Within r2SCAN+SOC, monoclinic W3Mo8 (C2/m, No. 12) is found to have a DOS within ~0.4 eV of EF of 0.539 states/eV per atom.

La substituting for Ta in 2H-TaS2 (P63/mmc) (1 in 8) was studied in r2SCAN (remark: doubtful: the cells may differ in a second way, such as a distortion that only some of them made, so their differences needn't come from the stated change), where its DOS within ~0.4 eV of EF equals 0.434 states/eV per atom.

Within r2SCAN, Pt_Mo in Mo2GaC MAX phase (1/16 substitution) is found to have a DOS within ~0.4 eV of EF of 0.527 states/eV per atom.

Within PBEsol, neutral V_Sn in orthorhombic La3SnSb2 (Immm, No. 71) (30-atom simulation cell) is found to have a DOS within ~0.4 eV of EF of 0.543 states/eV per atom.

orthorhombic CrIn2Se2S2 (Imma, No. 74) was studied in HSE06, where its DOS within ~0.4 eV of EF equals 0.207 states/eV per atom, its electron spin polarization in an energy window around EF equals 14.57 % and its largest atomic spin magnetic moment equals 3.307 Bohr magnetons.

Within HISS+SOC, N_C (site 1 of 3) in monoclinic GeSi12C3 (Cm, No. 8) (1/6 substitution) (remark: doubtful: the cells may differ in a second way, such as a distortion that only some of them made, so their differences needn't come from the stated change) is found to have a DOS within ~0.4 eV of EF of 0.055 states/eV per atom.

Within PBEsol, neutral Mg_Zr in cubic MgZrCo2 (Fm-3m, No. 225) (32-atom simulation cell) is found to have a DOS within ~0.4 eV of EF of 0.624 states/eV per atom.

Within PBEsol, Cr_Al in V2AlC MAX phase (doped with 12.5% chromium) is found to have a DOS within ~0.4 eV of EF of 0.589 states/eV per atom and an electron spin polarization in an energy window around EF of 0.50 %.

orthorhombic AuIn3SnSb (Pmm2, No. 25) was studied in r2SCAN-L, where its DOS within ~0.4 eV of EF equals 0.507 states/eV per atom.

Within PBEsol, neutral V_Au in orthorhombic La5Ru2Au (Fmmm, No. 69) (32-atom simulation cell) is found to have a DOS within ~0.4 eV of EF of 0.932 states/eV per atom.

Within LDA, trigonal Sn2Pt2S3Se5 (P3m1, No. 156) is found to have a DOS within ~0.4 eV of EF of 0.174 states/eV per atom.

Pt_Si in tetragonal Ta2Si (I4/mcm, No. 140) (1/8 substitution) was studied in PBEsol, where its DOS within ~0.4 eV of EF equals 0.592 states/eV per atom.